{"formula": "CoIrPt14", "sg": "Amm2", "xc": "r²SCAN", "nearest-neighbour bond length d(Co–Pt) [Å]": 2.71, "nearest-neighbour bond length d(Ir–Pt) [Å]": 2.73, "Pt–Pt nearest-neighbor distance [Å]": 2.74}
{"formula": "orthorhombic Rh2NiSb", "sg": "#59", "xc": "r²SCAN", "nearest-neighbour bond length d(Rh–Ni) [Å]": 2.65, "nearest-neighbour bond length d(Rh–Sb) [Å]": 2.68}
{"formula": "monoclinic RbLiBeH4", "sg": "#11", "xc": "r²SCAN", "nearest-neighbour bond length d(Be–H) [Å]": 1.41, "nearest-neighbour bond length d(Li–H) [Å]": 1.82, "nearest-neighbour bond length d(Rb–H) [Å]": 2.74}
{"formula": "CuMgGe2O6", "sg": "C2/c", "xc": "r²SCAN", "nearest-neighbour bond length d(Ge–O) [Å]": 1.73, "nearest-neighbour bond length d(Cu–O) [Å]": 1.92, "nearest-neighbour bond length d(Mg–O) [Å]": 2.04}
{"formula": "orthorhombic Ru2Sn3", "sg": "#54", "xc": "r²SCAN", "nearest-neighbour bond length d(Ru–Sn) [Å]": 2.58}
{"formula": "monoclinic CsAm2Cl8", "sg": "#12", "xc": "r²SCAN+rVV10", "nearest-neighbour bond length d(Am–Cl) [Å]": 2.75, "nearest-neighbour bond length d(Cs–Cl) [Å]": 3.45}
{"formula": "monoclinic FrGaH3", "sg": "#12", "xc": "r²SCAN", "nearest-neighbour bond length d(Ga–H) [Å]": 1.61, "nearest-neighbour bond length d(Fr–H) [Å]": 3.12}
{"formula": "tetragonal ScMgZrPd", "sg": "#99", "xc": "r²SCAN", "nearest-neighbour bond length d(Mg–Pd) [Å]": 2.77, "nearest-neighbour bond length d(Sc–Pd) [Å]": 2.81, "nearest-neighbour bond length d(Sc–Zr) [Å]": 3.14}